* NaTl-type LiCd, relaxed using the r2SCAN functional: LAK + Boltzmann transport with a constant mean free path (remark: the same calculation in r2SCAN missed its lab check) apparent carrier density from the size of the mean Hall coefficient at 295 K 9.20 ×10²² cm⁻³, Hall mobility at 295 K per nm of mean free path 0.678 cm²/(V s)
* CrSi2-type NbGe2, relaxed using the r2SCAN functional: r2SCAN + Boltzmann transport with a constant mean free path (remark: this method missed its lab check) apparent carrier density from the size of the mean Hall coefficient at 295 K 2.39 ×10²² cm⁻³, Hall mobility at 295 K per nm of mean free path 1.47 cm²/(V s)
* TaBe2 (Fd-3m), r2SCAN structure: r2SCAN+SOC + Boltzmann transport with a constant mean free path (remark: the same calculation in r2SCAN missed its lab check; the mean Hall coefficient's sign depends on the scattering that is assumed) apparent carrier density from the size of the mean Hall coefficient at 295 K 5.49 ×10²² cm⁻³, Hall mobility at 295 K per nm of mean free path 0.694 cm²/(V s)
* KHg (P-1), r2SCAN-optimized geometry with lattice parameters a < b < c: HSE06 + Boltzmann transport with a constant mean free path (remark: the same calculation in r2SCAN missed its lab check; so anisotropic that a polycrystal's value can lie far from the mean) apparent carrier density from the size of the mean Hall coefficient at 295 K 1.89 ×10²² cm⁻³, Hall mobility at 295 K per nm of mean free path 0.807 cm²/(V s)
* Mo2OsB2 (Pnnm), r2SCAN structure, axes c < a < b: LAK + Boltzmann transport with a constant mean free path (remark: the same calculation in r2SCAN missed its lab check) apparent carrier density from the size of the mean Hall coefficient at 295 K 7.09 ×10²² cm⁻³, Hall mobility at 295 K per nm of mean free path 0.728 cm²/(V s)
* AlB2-type NbB2, relaxed using the r2SCAN functional: LAK + Boltzmann transport with a constant mean free path (remark: the same calculation in r2SCAN missed its lab check) apparent carrier density from the size of the mean Hall coefficient at 295 K 5.21 ×10²² cm⁻³, Hall mobility at 295 K per nm of mean free path 2.01 cm²/(V s)
* CsGa7 (R-3m), r2SCAN structure: HSE06 + Boltzmann transport with a constant mean free path (remark: the same calculation in r2SCAN missed its lab check; so anisotropic that a polycrystal's value can lie far from the mean) apparent carrier density from the size of the mean Hall coefficient at 295 K 0.110 ×10²² cm⁻³, Hall mobility at 295 K per nm of mean free path 11.2 cm²/(V s)
* B2 MgTl, relaxed using the r2SCAN functional: PBEsol + Boltzmann transport with a constant mean free path (remark: the same calculation in r2SCAN missed its lab check) apparent carrier density from the size of the mean Hall coefficient at 295 K 8.62 ×10²² cm⁻³, Hall mobility at 295 K per nm of mean free path 0.823 cm²/(V s)
* YNiGa4 (Cmcm), geometry optimized at the r²SCAN level, axis convention a < c < b: LAK + Boltzmann transport with a constant mean free path (remark: the same calculation in r2SCAN missed its lab check) apparent carrier density from the size of the mean Hall coefficient at 295 K 2.57 ×10²² cm⁻³, Hall mobility at 295 K per nm of mean free path 1.52 cm²/(V s)
* Cu9S5 (R-3m), relaxed using the r2SCAN functional: HSE06 + Boltzmann transport with a constant mean free path (remark: the same calculation in r2SCAN missed its lab check; so anisotropic that a polycrystal's value can lie far from the mean) apparent carrier density from the size of the mean Hall coefficient at 295 K 0.511 ×10²² cm⁻³, Hall mobility at 295 K per nm of mean free path 3.89 cm²/(V s)
* Li4La3Ge4 (Immm), r2SCAN structure, axes a < b < c: PBEsol + Boltzmann transport with a constant mean free path (remark: the same calculation in r2SCAN missed its lab check; so anisotropic that a polycrystal's value can lie far from the mean) apparent carrier density from the size of the mean Hall coefficient at 295 K 0.790 ×10²² cm⁻³, Hall mobility at 295 K per nm of mean free path 2.25 cm²/(V s)
* Lu3Ni8Al (P63/mmc), r2SCAN structure: r2SCAN + Boltzmann transport with a constant mean free path (remark: this method missed its lab check; the bands' parts of the mean Hall coefficient nearly cancel, so unequal scattering could change even its sign) apparent carrier density from the size of the mean Hall coefficient at 295 K 1.76 ×10²² cm⁻³, Hall mobility at 295 K per nm of mean free path 1.90 cm²/(V s)
* Lu2Ni12P7 (P-6), relaxed using the r2SCAN functional: HSE06 + Boltzmann transport with a constant mean free path (remark: the same calculation in r2SCAN missed its lab check; so anisotropic that a polycrystal's value can lie far from the mean) apparent carrier density from the size of the mean Hall coefficient at 295 K 1.78 ×10²² cm⁻³, Hall mobility at 295 K per nm of mean free path 1.36 cm²/(V s)
* Y5S7 (C2/m), r2SCAN-optimized geometry with lattice parameters b < c < a: PBEsol + Boltzmann transport with a constant mean free path (remark: the same calculation in r2SCAN missed its lab check; so anisotropic that a polycrystal's value can lie far from the mean) apparent carrier density from the size of the mean Hall coefficient at 295 K 1.57 ×10²² cm⁻³, Hall mobility at 295 K per nm of mean free path 0.624 cm²/(V s)
* Pt2Ga (Pmma), r2SCAN structure, axes b < c < a: r2SCAN + Boltzmann transport with a constant mean free path (remark: this method missed its lab check) apparent carrier density from the size of the mean Hall coefficient at 295 K 0.541 ×10²² cm⁻³, Hall mobility at 295 K per nm of mean free path 2.07 cm²/(V s)
* Li4Ba3Sb4 (Immm), r2SCAN-optimized geometry with lattice parameters a < b < c: r2SCAN + Boltzmann transport with a constant mean free path (remark: this method missed its lab check; without dispersion, so weakly bound layers or chains may lie too far apart; its Fermi surface is small, so slight doping could change this greatly; it has a gap, or nearly one, in some functional, so may be no metal; so anisotropic that a polycrystal's value can lie far from the mean; numerically unsure, as it hardly conducts in one direction) apparent carrier density from the size of the mean Hall coefficient at 295 K 0.0115 ×10²² cm⁻³